Calculated properties

CuAuBi$_{2}$Te$_{6}$ (Cm, #8) was studied in r2SCAN meta-GGA, where its directionally averaged hole effective mass (harmonic mean) equals 0.345 m₀ and its CuBiTe$_{3}$–AuBiTe$_{3}$ mixing energy (Cmc21 endmembers as reference) equals 1.748 meV/atom.

Within GW (G0W0 from PBEsol), B$_{2}$CS (I-42d, #122) is found to have a theoretical lowest direct band-gap energy E$_{dir}$ of 1.971 eV.

Within HSE06 hybrid DFT, TaVGe (P-62m, #189) is found to have a theoretical energy gap of 0.0 eV.

A neutral Sb vacancy defect in Sr$_{4}$Sb$_{3}$ (I-43d, #220) (calculated in a cell of 28 atoms) was studied in DFT (PBEsol), where its DOS within ~0.4 eV of E$_{F}$ equals 0.445 states/eV per atom.

A (010) film of IrRh2In3 (about 13 Å thick ({110} on the underlying cubic axes), with Tl for the outermost In) was studied in HISS+SOC, where its theoretical energy gap equals 0.0 eV.

A neutral Si vacancy defect in LaPd$_{2}$Al$_{4}$Si (P4/nmm, #129) (32-atom supercell, referenced to the pure elements) was studied in HSE06 hybrid DFT (remark: doubtful: it includes the strain energy of another functional's geometry), where its energy of formation equals 2.4 eV.

The (11-20) face of GaAl$_{3}$PSb$_{3}$ (R3m, #160) (4.2 Å thin film) was studied in HSE06 hybrid DFT, where its electron affinity (EA) equals 3.5 eV.

Within rMGGAC, Bi substituting for W (site 3 of 3) in HfW3N2 (P4mm) (16.7% Bi) is found to have a DOS within ~0.4 eV of E$_{F}$ of 0.366 states/eV per atom.

Na substituting for Ca in CaHf3N4 (P63/mmc) (1 in 6) was studied in HSE06 hybrid DFT, where its energy of substitution equals 1.0 eV.

A Ga atom occupying an In lattice site (site 2 of 5) in In$_{5}$AlPSb$_{5}$ (P1, #1) (1 in every 20 substituted) was studied in OFR2, where its theoretical energy separation between the highest filled and lowest empty states equals 0.032 eV.

Within r²SCAN+D3(BJ), a neutral Pt vacancy in YPt2Al3 (P-3m1) (54-atom cell, from the pure elements) (remark: doubtful: it includes the strain energy of another functional's geometry) is found to have an energy of formation of 2.8 eV.

Within DFT (PBEsol), an Ag atom occupying a Mn lattice site (site 1 of 2) in Mn$_{2}$FeTaO$_{6}$ (R3, #146) (1 in every 8 substituted) is found to have a total spin moment per cell of 16 μ_B and a largest atomic spin magnetic moment of 4.018 μ_B.

The (110) surface of Nb5Pd4Au (P4/mmm) (5.9 Å film) was studied in HSE06 hybrid DFT, where its work function Φ equals 4.2 eV.

Within r2SCAN meta-GGA, the (100) surface of stannite Cu2CdGeSe4 (I-42m) (5.7 Å film) is found to have a surface energy per unit area of 0.7 J m⁻².

Within HSE03, a neutral N vacancy (next to 4 Ti) in TiWN2 (P3m1) (32-atom cell) is found to have a DOS within ~0.4 eV of E$_{F}$ of 0.471 states/eV per atom.

Li$_{2}$SiF$_{6}$ (lithium fluorosilicate) (P321, #150) was studied in r²SCAN+D3(BJ), where its E$_{form}$ equals -3.4 eV per atom. As measured, it has a formation enthalpy of -2880 kJ/mol (298.15 K).

Within SCAN, the (11-20) surface of NaAg2TlSe2 (P-3m1) (11.1 Å film) is found to have an electron affinity (EA) of 4.0 eV.

Within HSE06 hybrid DFT, the (11-20) surface of HfTiN2 (P63/mmc) (4.6 Å film) is found to have a theoretical energy gap of 0.0 eV.

Neutral Al on the Zr site (14-fold site) in Zr$_{3}$AlC (Cmcm, #63) (calculated in a cell of 30 atoms) was studied in r²SCAN+SOC, where its DOS within ~0.4 eV of E$_{F}$ equals 0.626 states/eV per atom.

An Ag atom occupying an Al lattice site in rhombohedral perovskite BiAlO$_{3}$ (1 in every 8 substituted) was studied in r2SCAN meta-GGA, where its energy of substitution equals 9.7 eV.

A P atom occupying a N lattice site (next to 3 Al and 1 Sc) in ScGaAlN$_{3}$ (P6$_{3}$mc, #186) (1 in every 18 substituted) was studied in GAM (remark: doubtful: it includes the strain energy of another functional's geometry), where its energy of substitution equals 1.3 eV.

Within TASK, the (010) face of RhAsS (Pca2$_{1}$, #29) (5.8 Å thin film) is found to have a theoretical energy gap of 0.7 eV. In the lab, bulk RhAsS (phase not stated) shows a band gap of 1.2 eV.

A Ni atom occupying a Rh lattice site in L10 VRh (1 in every 16 substituted) was studied in PET-OMat-S (machine-learned potential), where its energy of substitution equals 0.4 eV.

Within BEEF-vdW, Au$_{3}$Ag$_{2}$In$_{2}$ (C2/m, #12) is found to have a DOS within ~0.2 eV of E$_{F}$ of 0.269 states/eV per atom.

Within PET-OMat-S (machine-learned potential), Co$_{4}$Al$_{2}$Si$_{3}$Ge (Cm, #8) is found to have a polycrystalline shear modulus in the Voigt-Reuss-Hill approximation of 82.20 GPa, an E$_{Hill}$ of 210.7 GPa, a highest Γ-point phonon frequency of the simulation cell of 425.8 cm^-1, a Co$_{2}$AlSi$_{2}$–Co$_{2}$AlGe$_{2}$ mixing energy (P-3m1 endmembers as reference) of 7.720 meV/atom, a polycrystalline Poisson's ratio ν (Hill average) of 0.282 and a polycrystalline longitudinal elastic wave velocity v$_{l}$ of 6.821 km s⁻¹.

The (001) face of Co$_{5}$Se$_{8}$ (F-43m, #216) (9.7 Å thin film) was studied in PBEsol+DMFT, where its theoretical energy gap equals 0.0 eV.

Within optB86b-vdW, the (001) face of NiBiSe (P2$_{1}$3, #198) (12.3 Å thin film) is found to have a theoretical energy gap of 0.0 eV.

Within r2SCAN meta-GGA, RuPd$_{2}$Pt$_{6}$ (Immm, #71) is found to have a density ρ of 18.20 g/cm3.

Within SOGGA, La substituting for Ca (12-fold site) in Ca3Pd9B2Ge (P-3) (1 in 9) (remark: doubtful: it includes the strain energy of another functional's geometry) is found to have an energy of substitution of -0.4 eV.

Within vdW-DF2, the (11-20) face of YZrCu$_{2}$Ga$_{2}$ (P-6m2, #187) (8.5 Å thin film) is found to have a DOS within ~0.2 eV of E$_{F}$ of 0.974 states/eV per atom.

Within PET-OMat-S (machine-learned potential), LaPdAuSn$_{2}$ (P2$_{1}$/m, #11) is found to have a K$_{0}$ of 82 GPa.

Within r2SCAN meta-GGA, KNa$_{2}$P (Fm-3m, #225) is found to have a CBM effective mass of 0.17 m₀.